First-principles data

Formula  Space group  System  Theory  Remark  Result
atomic P adsorbed on Al/Sc-terminated Al3Sc(111)  -  -  rev-vdW-DF2  -  nearest surface Al distance from adsorbate P 2.37 Å; nearest surface Sc distance from adsorbate P 3.24 Å
aqueous oxidation of the Si-Si bond of Si(SiH3)(OH)2-SiH3 (a cluster model of silicon) by peracetic acid with HF  -  3 further explicit waters, etchant at 1 mol/L, its parts already together, multistep oxidation  r2SCAN-D4/SMD//B3LYP-D4  this method missed its lab check; the change with temperature is unreliable  log₁₀(k_TST/s⁻¹) per bond (80 °C, [preassociated etchant] = 1 M) 2.7
pair of neutral Cl and La atoms in vacuum  -  lowest electronic state found  scalar-relativistic r2SCAN  -  highest occupied orbital eigenvalue ε_H at 0.6 Å -4.17 eV; highest occupied orbital eigenvalue ε_H at 0.7 Å -4.22 eV; highest occupied orbital eigenvalue ε_H at 0.8 Å -4.36 eV; highest occupied orbital eigenvalue ε_H at 0.9 Å -3.27 eV; highest occupied orbital eigenvalue ε_H at 1 Å -2.97 eV; highest occupied orbital eigenvalue ε_H at 1.1 Å -2.73 eV
monoclinic (P21/c) Hf0.5Zr0.5O2 with S on 3.12% of the anion sites  -  stress-free, one quasi-random Hf16Zr16O62S2 cell  r2SCAN meta-GGA  not checked against measurements  energy difference from the polar Pca2_1 phase, E − E(Pca2_1) -59.8 meV per formula unit
short-circuited IrAl/PbTiO3/IrAl (001) heterostructure with Ir-terminated IrAl and with PbTiO3 in the tetragonal P4mm phase  -  16 cation planes thick, ending in TiO2 below and PbO above, CsCl-type IrAl strained to fit the film, abrupt single-domain model, polarized away from the top interface, at the interface that the polarization points away from  r2SCAN+rVV10  not checked against measurements; the electrode is strained by up to 8.3%  interfacial O–Ir contact density (O in the film, Ir in the electrode) 6.6 per nm²; shortest contact distance between film O and electrode Ir atoms 1.98 Å; average O–Ir contact length (O in the film, Ir in the electrode) 1.98 Å; interfacial Pb–Ir contact density (Pb in the film, Ir in the electrode) 6.6 per nm²; shortest contact distance between film Pb and electrode Ir atoms 2.68 Å; average Pb–Ir contact length (Pb in the film, Ir in the electrode) 2.68 Å
the aqueous cleavage of the B-N bond of B(OH)2-NHSiH3 (a cluster model of SiBN) by OH⁻  -  3 further explicit waters, etchant at 1 mol/L, associative path  PBE0-D3(BJ)/SMD//B3LYP-D4  this method missed its lab check  free energy of activation ΔG_act (25 °C, max. rise from reactants or any prior minimum) 58.8 kJ/mol; log10 of the Eyring rate constant per bond (s⁻¹) at 25 °C and 1 M etchant 2.5
antipolar orthorhombic Pbca ZrO2 with a calcium cation fraction of 3.12% and a compensating oxygen-vacancy concentration of 1.56% of O sites  -  clamped to the polar phase's (001) plane at +3% biaxial strain, in its own lowest orientation, one quasi-random Zr31CaO63 cell  r2SCAN meta-GGA  not checked against measurements  theoretical band gap (counting any defect levels) 4.16 eV
wurtzite GaN  P63mc  N on Ga's site, charge +3, spin 1/2, about Cs symmetry, nucleus: Ga with 4 N at 1.93 to 1.95 Å, 1.95 Å from the atom with the most spin  r2SCAN on HSE06 geometries  -  C_Q(⁶⁹Ga) 12.3 MHz; net spin within the atom's Voronoi cell -0.004 electrons
AlMe3 adsorbed on fluorinated rutile TiO2(110), with 5.2 terminal F and 5.2 bridging F per nm²  -  coverage 0.87 per nm², reacted: split into AlCH3 (on F and O) and C2H6 (unbound), 2 Al-C bonds opened and 1 C-C bond formed  HSE06-D3//r2SCAN+rVV10  not checked against measurements; depends on the slab's thickness; counts from the monomer, though the vapour can be largely dimers; the surface is metastable, as it has a lower form; other products may be lower  energy change on reactive adsorption of the gas-phase molecule (negative if exothermic) -4.33 eV
gas-phase insertion Al(CH3CH(CH3)O)(CH3)2 + SiH2 → Al(CH3CH(CH3)O)(SiH2CH3)(CH3)  -  -  ωB97M-V//ωB97X-D3(BJ)  -  ΔH_rxn at 298 K -209.3 kJ/mol; Gibbs free energy of reaction at 100 °C and 1 bar -146.1 kJ/mol; Gibbs free energy of reaction at 200 °C and 1 bar -128.9 kJ/mol; Gibbs free energy of reaction at 300 °C and 1 bar -111.8 kJ/mol; Gibbs free energy of reaction at 400 °C and 1 bar -94.8 kJ/mol
clean Si(001)-2×1, with its top layer of Ge  -  reaction InCH3(g) → InCH3* (adsorption of a growth species), 2.36 nm² cell  r2SCAN+rVV10  -  change in the cell's outward dipole (with the molecule adsorbed, from the slab before adsorption) 0.31 e Å
a-Si3N4 with an areal density of 4.3 per nm² for NH2 and 4.3 per nm² for NH  -  reaction N-H* + TiBr4 → N-TiBr3* + HBr, 1.16 nm² cell, gas at 10 Pa  transition-state theory on r2SCAN+rVV10  this method missed its lab check on sticking probabilities; includes a surface proton's move; its edge-sharing tetrahedra may be unusually reactive; one patch of a glass that a learned potential made; the adsorbed by-product has given its proton to another atom; the saddle may be that of another motion; the slab has a lower form  log10 of net reaction events per site per second at 150 °C, disregarding competing reactions -0.8; log10 of net reaction events per site per second at 250 °C, disregarding competing reactions 1.9; log10 of net reaction events per site per second at 350 °C, disregarding competing reactions 3.1; log10 of net reaction events per site per second at 450 °C, disregarding competing reactions 2.7